Calculated properties

HSE06 predicts that L21 Co2FeSi (+0.75% equibiaxial strain in (001)) (remark: without LO-TO splitting) has a highest phonon wavenumber at q = 0 (without LO–TO splitting) of 320 cm^-1. r²SCAN predicts that CuMgBi (C2/m) (remark: without LO-TO splitting) has a highest phonon wavenumber at q = 0 (without LO–TO splitting) of 251 cm^-1. GGA-PBEsol gives AuInTe2 (gold indium telluride) (R3m) (remark: without LO-TO splitting) a highest phonon wavenumber at q = 0 (without LO–TO splitting) of 172 cm^-1. HSE06 gives MgC2 (magnesium acetylide) (C2/m) (remark: without LO-TO splitting) a highest phonon wavenumber at q = 0 (without LO–TO splitting) of 1982 cm^-1. rev-vdW-DF2 gives BiSCl (bismuth sulfochloride) (P63mc) (remark: without LO-TO splitting) a highest phonon wavenumber at q = 0 (without LO–TO splitting) of 265 cm^-1. PET-OMAD-S (machine-learned potential) predicts that the Mg-Y-Sc-Ir compound Mg4YSc3Ir2 (Amm2) (-1.5% equibiaxial strain in (010)) (remark: without LO-TO splitting) has a highest phonon wavenumber at q = 0 (without LO–TO splitting) of 261 cm^-1. rigid-ion Morse (force field) gives alpha-SrSiO3 (C2/c) (+1.6% biaxial strain in the (100) plane) (remark: without LO-TO splitting) a highest phonon wavenumber at q = 0 (without LO–TO splitting) of 1005 cm^-1. r²SCAN predicts that Mo2O3 (molybdenum(III) oxide) (R-3c) (uniaxial [11-20] strain of +1%) (remark: without LO-TO splitting) has a highest phonon wavenumber at q = 0 (without LO–TO splitting) of 717 cm^-1. r2SCAN+D3(BJ) gives Pt3TeS2Se3 (Cm) (-2% uniaxial strain along [010]) (remark: without LO-TO splitting) a highest phonon wavenumber at q = 0 (without LO–TO splitting) of 324 cm^-1. PET-OMat-S (machine-learned potential) gives HfTiVN3 (hafnium titanium vanadium nitride) (Imm2) (remark: without LO-TO splitting) a highest phonon wavenumber at q = 0 (without LO–TO splitting) of 602 cm^-1. PET-OMat-S+D3(BJ) (machine-learned potential) predicts that Ba3PtO4 (barium platinum oxide) (I4/mmm) (+0.5% equibiaxial strain in (001)) (remark: without LO-TO splitting) has a highest phonon wavenumber at q = 0 (without LO–TO splitting) of 597 cm^-1. LDA gives Be1 Cd1 Se1 Te1 (Pmm2) (+1.5% equibiaxial strain in (100)) (remark: without LO-TO splitting) a highest phonon wavenumber at q = 0 (without LO–TO splitting) of 463 cm^-1. GGA-PBEsol gives TiCoGe (titanium cobalt germanide) (P-62m) (ε = -3.6% along [11-20], all other strain components zero) (remark: without LO-TO splitting) a highest phonon wavenumber at q = 0 (without LO–TO splitting) of 346 cm^-1. BEEF-vdW gives Ac2 Lu2 S1 Te5 (Cm) (remark: without LO-TO splitting) a highest phonon wavenumber at q = 0 (without LO–TO splitting) of 203 cm^-1. r2SCAN+rVV10 gives ordered GeS0.5Te0.5 (R3m) (P = 2 GPa) (remark: without LO-TO splitting) a highest phonon wavenumber at q = 0 (without LO–TO splitting) of 228 cm^-1. PET-OMat-S (machine-learned potential) gives the Ni-Cu-Al compound Ni2CuAl (I4/mmm) ((001) plane strained biaxially by +1%, remaining dimensions unchanged) (remark: without LO-TO splitting) a highest phonon wavenumber at q = 0 (without LO–TO splitting) of 311 cm^-1.